Computed values

| Compound | Case | Functional | Remark | Result |
|---|---|---|---|---|
| OH-terminated SiO2(101) (α-cristobalite, single silanols, 4.9 OH nm⁻²) | etch step (*O)Si(CH3)3 + H2O(g) → *OH + Si(CH3)3(OH)(g) (H2O breaking the last Si-O back bond), in-plane cell area of 1.63 nm² | HSE06-D3(BJ)//r2SCAN+rVV10 | r2SCAN+rVV10 missed its lab check on barriers | ΔE‡ relative to the adsorbed reactants 1.76 eV; energy of the transition state with respect to the infinitely separated reactants 1.13 eV; backward barrier from the surface-bound products 1.57 eV |
| amorphous oxide with a metal composition of In:Ga:Zn = 1:1:2 | O atom (bonded to 2 In and 2 Zn; 3.12 Å from the defect) at an O vacancy (charge +2; the missing O was bonded to 2 In and 2 Zn; nearest metals Zn at 2.0 Å, In at 2.4 Å, In at 2.4 Å, Zn at 3.0 Å and Ga at 3.4 Å) | HSE06 on r2SCAN geometries | such values missed their lab check; a learned potential made the glass; includes a lasting rearrangement of the glass | NQCC C_Q for ¹⁷O -3.05 MHz |
| clean Mo(110) | bis(cyclopentadienyl)dihydridomolybdenum adsorbed, supercell area of 1.12 nm² | r2SCAN+rVV10 | the adsorbed molecule has a nearly broken bond | nearest-neighbor distance from the molecule's C to surface Mo 2.18 Å; nearest-neighbor distance from the molecule's H to surface Mo 1.93 Å; shortest Mo–Mo distance between the molecule and the surface 3.15 Å; adsorption-induced elongation of the molecule's longest-stretched Mo-C bond 85 %; net Bader charge on the adsorbed molecule -1.65 e |
| amorphous In2O3 | In atom (bonded to 5 O at 2.06 to 2.31 Å), defect-free, quenched sample 4 | LAK on r2SCAN geometries | such values missed their lab check, which had only other elements; a learned potential made the glass | QCC C_Q for In-115 -173 MHz |
| bare Ru(0001) | reaction RuO4 → RuO3* + O* at a full inhibitor layer of bis(dimethylamino)dimethylsilane (bound by SiMe2(NMe2)2 → SiC6H17N2* + ½ H2; 1.9 per nm²), less one molecule per cell,, 1.57 nm² cell, gas at 10 Pa | transition-state theory on rev-vdW-DF2//r2SCAN+rVV10 | not checked against measurements; an unconfirmed saddle; its electronic state is in doubt; with estimated vibrations | log10 of the site-normalized net reaction rate in s⁻¹ at 150 °C, with competing channels neglected 4.3; log10 of the site-normalized net reaction rate in s⁻¹ at 250 °C, with competing channels neglected 4.3; log10 of the site-normalized net reaction rate in s⁻¹ at 350 °C, with competing channels neglected 4.2 |
| amorphous oxide with a metal composition of In:Ga:Zn = 1:1:4 | O atom (neighbours Zn at 1.90 Å (which has 3 O), Ga at 1.93 Å (5 O), In at 2.16 Å (4 O); 2.15 Å from the defect) at an O vacancy (charge +2; the missing O was bonded to 1 In and 3 Zn; nearest metals In at 1.6 Å, Zn at 2.5 Å, Zn at 2.5 Å, Zn at 2.7 Å and Ga at 3.0 Å) | r2SCAN with half a core hole | such values missed their lab check; a learned potential made the glass | chemical shift of the O K absorption edge onset vs. the same atom with the defect absent -0.66 eV; centre-of-gravity shift of the O K-edge absorption spectrum with respect to the same atom in the defect-free cell -0.07 eV |
| N2 adsorbed on TiN(111) with a full monolayer of O at the next N lattice sites and 1/3 ML H bonded to the O | non-dissociative adsorption, θ = 1.08 nm⁻² | r2SCAN+rVV10 | an idealized termination | substrate deformation energy E_def,sub 0.00 eV; distortion energy of the adsorbate, E_dist,ads 0.00 eV; interaction term of the adsorption energy, with adsorbate and surface in their deformed geometries -0.19 eV; nonlocal dispersion contribution to the adsorption energy -0.10 eV; zero-point energy change upon adsorption (ΔZPE) 0.02 eV; highest normal-mode wavenumber of the adsorbate in the harmonic approximation 2432 cm^-1 |
| first intermediate in the aqueous cleavage of the B-O bond of B(OH)2-OSi(OH)3 (a cluster model of borosilicate glass) by water | 3 further explicit waters, in pure water, associative path; at this point: adduct | ωB97M-V/SMD//B3LYP-D4 | - | bond order (Wiberg) of the B–O linkage to the departing fragment 0.81; intrinsic atomic orbital partial charge on the central boron atom 0.90 e; leaving O atom charge (IAO) -0.89 e |
| NH2N* → NH2* + N* on Ir(211) | - | r2SCAN+rVV10//rev-vdW-DF2 | not checked against measurements | energy change of the surface reaction, each species adsorbed on its own -1.74 eV |
| the reactant complex of the gas-phase ligand exchange Al(CH3)2Cl + SiH3N(CH3)2 → Al(N(CH3)2)(CH3)Cl + SiH3CH3 | singlet | ωB97X-D3(BJ) | - | Si–C separation for the bond created by the reaction 3.85 Å; Si-C Mayer bond order (bond formed by the reaction) 0.00 |
| a-InGaZnO4 (cooling rate 270 K/ps) | Ga atom (bonded to 4 O; 3.50 Å from the defect) at interstitial H (charge -1; as a hydroxyl; nearest metals In at 2.5 Å, In at 2.5 Å, In at 2.8 Å, Zn at 2.8 Å and In at 3.0 Å) | HSE06 on r2SCAN geometries | such values missed their lab check; a learned potential made the glass; metals trap two of the electrons, and in HSE06 such forms are almost never as stable as charge +1 | ⁷¹Ga QCC (C_Q) 28.8 MHz |
| elementary step BBB* → B2* + B* on the Ru/Si-terminated (110) surface of RuSi in the CsCl structure type | - | harmonic transition-state theory on RPBE//rev-vdW-DF2 | the surface itself rearranges; the saddle has no imaginary mode on a rigid slab | log10 k_fwd (s⁻¹) at 200 °C 0.4; log10 k_fwd (s⁻¹) at 300 °C 2.7; log10 k_fwd (s⁻¹) at 400 °C 4.3 |